compound  space group  system  functional  remark  result
monoclinic Ga2O3  -  defect pair of interstitial hydrogen and magnesium substituting for gallium (H_{i}–Mg_{Ga}), charge +1, spin 1/2, on the Ga site with 6 O at a mean 2.00 Å, about C1 symmetry, nucleus: Ga with 4 O at 1.80 to 1.92 Å, 1.92 Å from the atom with the most spin  HSE06  -  nuclear quadrupole coupling constant (NQCC) of gallium-69 32.8 MHz; asymmetry parameter η 0.25; integrated spin magnetization in the atom's Voronoi volume -0.005 electrons; PAW-sphere s spin population of the atom -0.005 electrons; integrated p spin density inside the atomic PAW sphere -0.010 electrons; d-projected spin magnetization within the atom's PAW sphere 0.005 electrons
wurtzite GaN  P63mc  Li on Ga's site, charge 0, spin 1, about Cs symmetry, nucleus: Ga with 4 N at 1.92 to 1.94 Å, 1.94 Å from the atom with the most spin, mean of 3 alike  PBEsol on HSE06 geometries  -  nuclear quadrupole coupling constant (NQCC) of gallium-69 9.71 MHz; integrated spin magnetization in the atom's Voronoi volume -0.001 electrons
InGaZnO4  No. 10  defect pair of interstitial fluorine and interstitial fluorine (F_{i}–F_{i}), Ga and Zn ordered in rows, charge -1, spin 1/2, about Cs symmetry, nucleus: Ga with 1 F at 1.89 Å and 5 O at 1.91 to 2.11 Å, 1.91 Å from the atom with the most spin, mean of 2 alike  DD-PBE0 on HSE06 geometries  this charge is never the stable one  nuclear quadrupole coupling constant (NQCC) of gallium-69 -23.7 MHz; integrated spin magnetization in the atom's Voronoi volume -0.007 electrons